Formula & Symmetry & Functional & Remark & Magnetic moment [μB per atom] & measured \\
\hline
NbVO2F4 & P1, No. 1 & r2SCAN+rVV10 & - & 0.00 & - \\
Na2LiDyCl6 & R3, No. 146 & r²SCAN & 4f moments left out & 0.00 & - \\
NaZr2Zn6 & P6/mmm, No. 191 & r²SCAN & - & 0.00 & - \\
Ce2N2Se & P-3m1, No. 164 & r²SCAN & - & 0.00 & - \\
Pd2HgIn & Pm-3m & r²SCAN & - & 0.00 & - \\
KMnZnSb2 & I-4m2, No. 119 & r²SCAN & - & 0.80 & - \\
Fe3Rh & Pm-3m, No. 221 & r²SCAN & - & 2.40 & Fe0.75Rh0.25 (alloy): saturation moment per atom 2.39 μB (0 K) \\
LaMgTl & P6_3mc, No. 186 & PBE & - & 0.00 & - \\
CrO(OH) & Pmn21 & r2SCAN+U+rVV10 & - & 0.00 & - \\
Ac3NiAs6 & P2_1/m, No. 11 & r²SCAN & - & 0.00 & - \\
Th4Ni3Rh & P2_1/m, No. 11 & r²SCAN & - & 0.00 & - \\
AuScF4 & Imma, No. 74 & r²SCAN & - & 0.00 & - \\
CdZn6Al & P-6m2, No. 187 & r²SCAN & - & 0.00 & - \\
KCo2F6 & P312 & r2SCAN+U & the magnetic order is undecided & 0.78 & - \\
DyB2O4I & P-1, No. 2 & r2SCAN+rVV10 & 4f moments left out & 0.00 & - \\
SrCaBr4 & R-3m & vdW-DF3-opt2 & - & 0.00 & - \\